## an O vacancy near the interface of amorphous Al2O3 on amorphous SiO2, 5.2 Å into the amorphous Al2O3 from interface 1
HISS results
remark: one site in one model; a metastable level in HSE06; the glass itself may hold the carrier; includes a wider rearrangement of the stack; the carrier is trapped on other atoms nearby; the same calculation in HSE06 missed its lab check
defect level (0/-1) above E_V of a-Al2O3: 6.14 eV